DFT results

- rutile TiO2 with 1 Ti replaced by Gd and 1 interstitial hydrogen in a supercell of 8 formula units, most stable of the configurations tested, unstressed P1 structure, axes as in ideal rutile with a ≤ b: DFT (LDA) (remark: not checked against measurements) lattice parameter along the a axis 4.572 Å, length of lattice vector b 4.716 Å, c 3.003 Å, volume per formula unit 32.33 Å³, largest cell-angle deviation Δθ_max from 90° 2.9 °
- HfAu (space group P4/nmm): DFT-PBEsol unit-cell edge length a 3.465 Å, c 6.278 Å; vs expt.: a = 3.46 Å (TiCu type (B11))